We ran OFR2 on BaH2O7Br2 in C2/c and found that its formation energy is -0.83 eV per atom. As measured, BaH2O7Br2 (C2/c) has a formation enthalpy of -243.84 kcal/mol (298 K).
When La2MnPt3As4 in P-4m2 is calculated with PBEsol+DMFT (remark: not the ground state), the largest lasting moment of a d shell in the paramagnet is 3.357 μB and the largest instantaneous moment of a d shell is 3.529 μB.
We ran r²SCAN on V_Ni^0 (site 4 of 4) in Ir3PtNi4Si8 in Pm (32-atom host supercell) and found that its density of states within about 0.4 eV of the Fermi level is 0.231 states/eV per atom.
We ran r²SCAN on the (110) surface of Ba4TeI4 in C2/m (9.2 Å film) and found that its electron affinity is 2.45 eV.
We ran HSE on Ti_Zr in Sr2ZrAlO6 in Fm-3m (1-in-4 replacement) and found that its spin polarisation near the Fermi level is -89.60 % and its largest spin moment on one atom is 0.254 μB.
When the (100) surface of ScSnTe in P4/nmm (10.1 Å film) is calculated with DFT-LDA, the work function is 4.58 eV.
When the (10-10) surface of Ti6NO in P-31c (8.9 Å film) is calculated with r²SCAN, the surface energy is 2.15 J/m².
When Sb_Si in Mn2CoSi in Pmmm (1-in-8 replacement) is calculated with EV93 (remark: doubtful), the density of states within about 0.4 eV of the Fermi level is 0.576 states/eV per atom, the spin polarisation near the Fermi level is 80.53 %, the net spin moment of the cell is 25.02 μB and the largest spin moment on one atom is 3.020 μB.